Calculated properties

crystal	space group	system	method	remark	result
Ag₃Au₁₂Cr	P4/mmm	Ag-site Cd (site 2 of 2), sublattice concentration 1/6	LDA	-	density of electronic states g(E) within roughly 0.4 eV on either side of the Fermi level 0.345 states/eV per atom; spin polarization near the Fermi level 7.67 %; net spin magnetization integrated over the cell 8.36 μ_B; max. atomic spin moment m_s 3.621 μ_B
Ag4Cu	-	(001) film, about 9 Å thick ({111} on the underlying cubic axes)	r²SCAN	-	density of electronic states g(E) within roughly 0.2 eV on either side of the Fermi level 0.306 states/eV per atom
ordered Sb₂S₀.₅Te₂.₅	Pm	Te-site As (site 2 of 5), sublattice concentration 1/20	optB88-vdW	doubtful: it includes the strain energy of another functional's geometry	energy of substitution 0.67 eV
C₂N₄Si	Pn3̄m	-	MACE-MPA-0 (machine-learned potential)	-	empirically estimated Vickers hardness 1.159 GPa; isotropic aggregate V_P 10.11 km s⁻¹; transverse acoustic velocity v_T in polycrystalline form 2.521 km s⁻¹; Debye temperature derived from elastic moduli 309.4 K
BaScTe₃	P1̄	Sc-site Y, sublattice concentration 1/6	HSE06	doubtful: it relaxed to a cell whose proportions differ from the given one's by over 8%	energy of substitution -0.61 eV
Cs2TlVSe4	I-42m	-	HSE06	-	theoretical min. direct gap 2.581 eV
Cu2SnSSe2	Cmc21	(110) surface, 11.8 Å film	HSE06	-	theoretical min. direct gap 0.971 eV
PtSi₂Ti	Pmn2₁	(100) face, film thickness 4.0 Å	r2SCAN+SOC	doubtful: it includes the strain energy of another functional's geometry	surface energy γ 1.22 J/m^2